FeCo5Ga4(110) surface (P4/mmm, #123), 6.0 Å thin film; DFT-PBEsol; net magnetic moment μ 0.6 μB per atom
MnRhPtAl(110) surface (F-43m, #216), 8.6 Å thin film; DFT (r2SCAN); net magnetic moment μ 1.1 μB per atom
ScZrRuCo (P4mm); hybrid DFT (HSE06) (remark: doubtful); net magnetic moment μ 0.1 μB per atom
Mn2Co (I41/amd, #141); DFT (r2SCAN) (remark: not the ground state; doubtful: it relaxed to a cell whose proportions differ from the given one's by over 8%); net magnetic moment μ 3.2 μB per atom